Simulation summary

compound & functional & remark & result \\
\hline
crystalline Ti$_3$MoN$_4$/amorphous ZrO$_2$ interface, interfacial oxygen 2 nm⁻² & DFT (r2SCAN) & a learned potential made the glass & work function of the parted electrode 4.722 eV; unrelaxed work of separation 3.858 J/m² \\
InMo/amorphous Al$_2$O$_3$ interface & DFT (r2SCAN) & a learned potential made the glass & work function of the parted electrode 4.128 eV; unrelaxed work of separation 0.505 J/m² \\
crystalline Cr/amorphous ZrO$_2$ interface, interfacial oxygen 2 nm⁻² & DFT (r2SCAN) & a learned potential made the glass & work function of the parted electrode 4.961 eV; unrelaxed work of separation 3.246 J/m² \\
crystalline NiRe/amorphous ZrO$_2$ interface, interfacial oxygen 7 nm⁻² & DFT (r2SCAN) & a learned potential made the glass & work function of the parted electrode 6.098 eV; unrelaxed work of separation 2.722 J/m² \\
largely disordered HfIr on amorphous Al2O3 & DFT (r2SCAN) & a learned potential made the glass & work function of the parted electrode 3.521 eV; unrelaxed work of separation 4.617 J/m² \\
largely disordered Hf$_3$Rh/amorphous Al$_2$O$_3$ interface, interfacial oxygen 4.5 nm⁻² & DFT (r2SCAN) & a learned potential made the glass & work function of the parted electrode 3.778 eV \\
Pt3La on amorphous ZrO2 & DFT (r2SCAN) & a learned potential made the glass & work function of the parted electrode 3.098 eV; unrelaxed work of separation 2.517 J/m² \\
largely disordered Tc$_3$Sr/amorphous Al$_2$O$_3$ interface, interfacial oxygen 4.5 nm⁻² & DFT (r2SCAN) & a learned potential made the glass & work function of the parted electrode 2.816 eV \\
crystalline Ti$_3$YN$_4$/amorphous HfO$_2$ interface, interfacial oxygen 7 nm⁻² & DFT (r2SCAN) & a learned potential made the glass & work function of the parted electrode 4.916 eV \\
SnZr/amorphous ZrO$_2$ interface & DFT (r2SCAN) & a learned potential made the glass & work function of the parted electrode 3.574 eV; unrelaxed work of separation 1.836 J/m² \\
largely disordered Hf$_3$Ru/amorphous Al$_2$O$_3$ interface, interfacial oxygen 2 nm⁻² & DFT (r2SCAN) & a learned potential made the glass & work function of the parted electrode 3.739 eV; unrelaxed work of separation 3.906 J/m² \\
crystalline Hf$_3$YN$_4$/amorphous Al$_2$O$_3$ interface, interfacial oxygen 7 nm⁻² & DFT (r2SCAN) & a learned potential made the glass & work function of the parted electrode 4.599 eV \\
Ba$_3$Mo/amorphous ZrO$_2$ interface & DFT (r2SCAN) & a learned potential made the glass & work function of the parted electrode 2.303 eV \\
Mo$_3$Ta/amorphous ZrO$_2$ interface & DFT (r2SCAN) & a learned potential made the glass & work function of the parted electrode 4.119 eV; unrelaxed work of separation 3.168 J/m² \\
Zr$_3$Y/amorphous Al$_2$O$_3$ interface & DFT (r2SCAN) & a learned potential made the glass & work function of the parted electrode 2.889 eV; unrelaxed work of separation 4.145 J/m² \\
largely disordered Hf3Pt on amorphous HfO2 with 7 O/nm² between them & DFT (r2SCAN) & a learned potential made the glass & work function of the parted electrode 3.846 eV \\
largely disordered Pt3Lu on amorphous HfO2 & DFT (r2SCAN) & a learned potential made the glass & work function of the parted electrode 3.603 eV; unrelaxed work of separation 3.698 J/m² \\
CaLu/amorphous Al$_2$O$_3$ interface & DFT (r2SCAN) & a learned potential made the glass & work function of the parted electrode 2.833 eV; unrelaxed work of separation 3.058 J/m² \\
crystalline Nb$_3$Be/amorphous HfO$_2$ interface, interfacial oxygen 7 nm⁻² & DFT (r2SCAN) & a learned potential made the glass & work function of the parted electrode 4.739 eV; unrelaxed work of separation 3.066 J/m² \\
crystalline W$_3$HfN$_4$/amorphous Al$_2$O$_3$ interface, interfacial oxygen 4.5 nm⁻² & DFT (r2SCAN) & a learned potential made the glass & work function of the parted electrode 5.594 eV \\
OsPt/amorphous ZrO$_2$ interface & DFT (r2SCAN) & a learned potential made the glass & work function of the parted electrode 5.106 eV; unrelaxed work of separation 1.889 J/m² \\
crystalline MoC on amorphous HfSiO4 & DFT (r2SCAN) & a learned potential made the glass & work function of the parted electrode 4.225 eV; unrelaxed work of separation 0.735 J/m² \\
Mo$_3$Pb/amorphous ZrO$_2$ interface & DFT (r2SCAN) & a learned potential made the glass & work function of the parted electrode 4.127 eV; unrelaxed work of separation 0.748 J/m² \\
crystalline Mo3ScN4 on amorphous Al2O3 & DFT (r2SCAN) & a learned potential made the glass & work function of the parted electrode 3.170 eV; unrelaxed work of separation 1.556 J/m² \\
crystalline Al3W on amorphous ZrO2 & DFT (r2SCAN) & a learned potential made the glass & work function of the parted electrode 4.248 eV; unrelaxed work of separation 2.271 J/m² \\
crystalline Mo$_3$Pt/amorphous HfO$_2$ interface, interfacial oxygen 7 nm⁻² & DFT (r2SCAN) & a learned potential made the glass & work function of the parted electrode 5.471 eV; unrelaxed work of separation 2.386 J/m² \\
crystalline MoNb/amorphous HfO$_2$ interface, interfacial oxygen 7 nm⁻² & DFT (r2SCAN) & a learned potential made the glass & work function of the parted electrode 5.158 eV; unrelaxed work of separation 2.517 J/m² \\
Ta3Ca on amorphous ZrO2 & DFT (r2SCAN) & a learned potential made the glass & work function of the parted electrode 2.935 eV; unrelaxed work of separation 3.447 J/m² \\
Cu$_3$Al/amorphous HfO$_2$ interface & DFT (r2SCAN) & a learned potential made the glass & work function of the parted electrode 4.304 eV; unrelaxed work of separation 1.531 J/m² \\
crystalline MoNb/amorphous Al$_2$O$_3$ interface, interfacial oxygen 2 nm⁻² & DFT (r2SCAN) & a learned potential made the glass & work function of the parted electrode 4.676 eV; unrelaxed work of separation 2.370 J/m² \\
largely disordered Pb3W on amorphous ZrO2 with 7 O/nm² between them & DFT (r2SCAN) & a learned potential made the glass & work function of the parted electrode 4.414 eV \\
crystalline Hf3TaC4 on amorphous ZrO2 & DFT (r2SCAN) & a learned potential made the glass & work function of the parted electrode 3.336 eV; unrelaxed work of separation 2.164 J/m² \\